DFT results

* AlSi2B4O5N4(OH) (space group P-1): r2SCAN meta-GGA elastic shear modulus 50 GPa, E 122 GPa
* orthorhombic TiCoSi (space group Pnma, No. 62): r2SCAN meta-GGA incompressibility 186 GPa
* monoclinic B<sub>2</sub>SO<sub>6</sub> (space group P2<sub>1</sub>/c, No. 14): HSE06 hybrid DFT calculated VBM–CBM gap 8.75 eV
* rhombohedral Hf<sub>9</sub>N<sub>8</sub>Te<sub>8</sub> (space group R-3m, No. 166), (01-12)-oriented surface: r2SCAN meta-GGA surface energy per unit area 0.65 J/m²